Simulation summary

According to optB88-vdW on rev-vdW-DF2 geometries, an ordered monolayer of the carboxylic acid C9H18O2 (R-COOH → RCOO* + ½ H2, R = octyl) on uncoated NiAl(110) substrate (packing density 4.33 molecules/nm², 1 per supercell) (remark: not checked against measurements; noisy by about 0.05 eV) has a work function of the uncoated surface of 4.91 eV.
According to optB88-vdW on rev-vdW-DF2 geometries, an ordered monolayer of the thiol C6HF5S (R-SH → RS* + ½ H2, R = pentafluorophenyl) on uncoated RuAl(110) substrate (packing density 3.99 molecules/nm², 2 per supercell) (remark: not checked against measurements; r2SCAN+rVV10's magnetism here may be an artefact; noisy by about 0.05 eV) has a work function of the uncoated surface of 4.92 eV.
According to optB88-vdW on rev-vdW-DF2 geometries, an ordered monolayer of the sulfonic acid C6H6O3S (R-SO3H → RSO3* + ½ H2, R = phenyl) on bare Co(0001) (3.81 molecules per nm², 2 per cell) (remark: not checked against measurements; noisy by about 0.05 eV) has a work function of the uncoated surface of 5.24 eV.
At the optB88-vdW on rev-vdW-DF2 geometries level, an ordered monolayer of the carboxylic acid C9H18O2 (R-COOH → RCOO* + ½ H2, R = octyl) on bare Pd(111) (5.09 molecules per nm², 1 per cell) (remark: not checked against measurements; r2SCAN+rVV10's magnetism here may be an artefact; noisy by about 0.05 eV) shows a work function of the uncoated surface of 5.59 eV.
According to optB88-vdW on rev-vdW-DF2 geometries, an ordered monolayer of the carboxylic acid C13H10O2 (R-COOH → RCOO* + ½ H2, R = biphenyl-4-yl) on bare Au(111) substrate (packing density 3.92 molecules/nm², 2 per supercell) (remark: not checked against measurements; noisy by about 0.05 eV; without the herringbone reconstruction) has a work function of the uncoated surface of 5.51 eV.
At the optB88-vdW on rev-vdW-DF2 geometries level, an ordered monolayer of the thiol C18H38S (R-SH → RS* + ½ H2, R = octadecyl) on clean θ-TaN(0001) slab terminated in Ta (packing density 3.84 molecules/nm², 2 per supercell) (remark: not checked against measurements; noisy by about 0.05 eV) shows a work function of the uncoated surface of 5.26 eV.
At the r²SCAN+rVV10 on rev-vdW-DF2 geometries level, an ordered monolayer of the sulfonic acid C6H6O3S (R-SO3H → RSO3* + ½ H2, R = phenyl) on bare Al(111) substrate (packing density 4.15 molecules/nm², 2 per supercell) (remark: not checked against measurements) shows a work function of the uncoated surface of 4.15 eV.
At the r²SCAN+rVV10 on rev-vdW-DF2 geometries level, an ordered monolayer of the amine C18H39N (R-NH2 → RNH2*, R = octadecyl) on bare Ti(0001) substrate (packing density 4.49 molecules/nm², 1 per supercell) (remark: not checked against measurements; r2SCAN+rVV10's magnetism here may be an artefact) shows a work function of the uncoated surface of 4.62 eV.
At the BEEF-vdW on rev-vdW-DF2 geometries level, an ordered monolayer of the amine C10H6F17N (R-NH2 → RNH2*, R = 1H,1H,2H,2H-perfluorodecyl) on bare Cu(110) (3.72 molecules per nm², 2 per cell) (remark: not checked against measurements) shows a work function of the uncoated surface of 4.66 eV.
At the rev-vdW-DF2 level, an ordered monolayer of the phosphonic acid C8H19O3P (R-PO(OH)2 → RPO3H* + ½ H2, R = octyl) on bare Pt(111) substrate (packing density 5 molecules/nm², 1 per supercell) (remark: not checked against measurements) shows a work function of the uncoated surface of 5.98 eV.
At the optB88-vdW on rev-vdW-DF2 geometries level, an ordered monolayer of the amine C12H27N (R-NH2 → RNH2*, R = dodecyl) on bare Ta(110) substrate (packing density 4.35 molecules/nm², 1 per supercell) (remark: not checked against measurements; noisy by about 0.05 eV) shows a work function of the uncoated surface of 4.99 eV.
According to rev-vdW-DF2, an ordered monolayer of the alcohol C18H38O (R-OH → RO* + ½ H2, R = octadecyl) on bare Ir(111) substrate (packing density 4.49 molecules/nm², 2 per supercell) (remark: not checked against measurements) has a work function of the uncoated surface of 5.79 eV.